First-principles data

crystal  symmetry  functional  ΔH_mix relative to Sr2AsH (P4/mmm) and Ca2AsH (P4/mmm) [meV/atom]
SrCaAsH  Pmmm  MACE-MPA-0 (machine-learned potential)  23.90